{"formula": "In-Zn-O in the amorphous phase (In:Zn at. ratio 5:1)", "case": "O atom (bonded to 3 In; 3.60 Å from the defect) at an O vacancy (charge +2; the missing O was bonded to 4 In; nearest metals In at 2.3 Å, In at 2.7 Å, In at 2.7 Å, In at 2.9 Å and In at 3.5 Å)", "xc": "LAK on r2SCAN geometries", "remark": "such values missed their lab check; a learned potential made the glass; includes a lasting rearrangement of the glass", "C_Q(¹⁷O) [MHz]": 3.38}
{"formula": "cubic GaP", "case": "substitutional N impurity at the P site neighboring a substitutional O impurity at the P site, charge +1, Cs symmetry, local vibrational mode: the 6th highest of 6, in a phonon gap", "xc": "DFT-r2SCAN", "kinetic energy distribution (KED) fraction for the O atom in the defect": 0.63, "fractional contribution to the mode kinetic energy from a Ga neighbour 2.01 Å away from the O of the defect": 0.06, "kinetic energy fraction of the mode localized on the larger contributor of the 2 Ga neighbors at 2.02 Å from the defect O": 0.06, "squared amplitude of the normalised mass-weighted eigenvector on a Ga atom 2.02 Å from the defect O, smaller of 2 such values": 0.06, "angle between ⟨111⟩ and the displacement of the defect O atom [degrees]": 1}
{"formula": "bilayer of WSiGeN4 (N-Si-N-W-N-Ge-N from the bottom) on MoSi2N4 sliding from AbBcBbA BcCaCcB to AbBcBbA CaAbAaC stacking", "case": "stacking notation starts at the bottom, capitals mark anions, common in-plane lattice imposed on the layers", "xc": "rev-vdW-DF2", "remark": "not checked against measurements; this method probably binds layers somewhat too strongly", "interlayer binding energy (in AbBcBbA CaAbAaC stacking) [meV/Å²]": 23.13, "sliding barrier (out of AbBcBbA CaAbAaC stacking) [meV per unit cell]": 12.31, "sliding barrier per area (out of AbBcBbA CaAbAaC stacking) [meV/Å²]": 1.655, "sliding barrier (out of AbBcBbA BcCaCcB stacking) [meV per unit cell]": 12.27}
{"formula": "bixbyite In₂O₃", "case": "substitutional N impurity at the O site neighboring a substitutional Zn impurity at the In site, charge +2, spin 1, on the In site with 6 O at a mean 2.19 Å, about C1 symmetry, nucleus: Zn with 4 O at 1.98 to 2.10 Å and 1 N at 2.21 Å, part of the defect, 2.21 Å from the atom with the most spin", "xc": "r2SCAN on HSE06 geometries", "⁶⁷Zn electric quadrupole coupling e²qQ/h [MHz]": 40.3, "spin density integrated over the atom's Voronoi cell [electrons]": 0.032}
{"formula": "the intermediate in the aqueous cleavage of the Si-O bond of Si(OH)2F-OSi(OH)3 (a cluster model of SiO2) by F⁻", "case": "1 further explicit water, etchant at 1 mol/L, associative path; at this point: adduct", "xc": "B3LYP-D4/C-PCM", "Si(central)–O(leaving) bond length [Å]": 1.672}
{"formula": "self-trapped holes (a peroxide at charge +2) in amorphous In-Ga-Zn oxide (In:Ga:Zn = 1:1:2)", "case": "Fermi energy at the CB minimum, relative to the defect-free film", "xc": "HSE06 (relaxed in HSE06)", "remark": "a learned potential made the glass; not checked against measurements, and a related check on crystals missed", "σ(E_form) across sites, E_F = E_VBM, charge +1 [eV]": 0.15}
{"formula": "diamond (C)", "case": "substitutional Ru impurity, charge -1, spin 1/2, about C3v symmetry, nucleus: C with 4 C at 1.52 to 1.55 Å, 4.03 Å from the atom with the most spin, mean of 3 alike", "xc": "DFT-HSE06", "smallest-magnitude principal component of the carbon-13 HFC tensor [MHz]": 16.6, "principal ¹³C hyperfine coupling constant of intermediate magnitude [MHz]": 16.7, "largest-magnitude principal value of the ¹³C hyperfine tensor [MHz]": 20.2, "part of the ¹³C hyperfine constant a_iso due to core-electron spin polarization [MHz]": -0.82}
{"formula": "In-Ga-O in the amorphous phase (In:Ga at. ratio 1:5)", "case": "O atom (neighbours Ga at 1.77 Å (which has 4 O), Ga at 1.80 Å (4 O); 2.2 Å from the defect) at an O vacancy (charge +2; the missing O was bonded to 1 In and 2 Ga; nearest metals Ga at 2.0 Å, In at 2.4 Å, Ga at 2.5 Å, Ga at 3.4 Å and Ga at 3.7 Å), 1 eV line broadening, absolute energy scale set by the measured peak of ZnO", "xc": "r2SCAN with a full core hole", "remark": "not checked against measurements; a learned potential made the glass; the structure isn't a minimum in HSE06; includes a lasting rearrangement of the glass", "X-ray absorption cross-section σ at O K-edge peak 1 of 4 [Mb]": 0.98, "X-ray absorption cross-section σ at the 2nd of 4 O K-edge peaks [Mb]": 0.78, "O K-edge XANES peak cross-section (peak 3 of 4) [Mb]": 0.56, "O K-edge absorption cross section at the 4th of 4 peaks [Mb]": 0.45}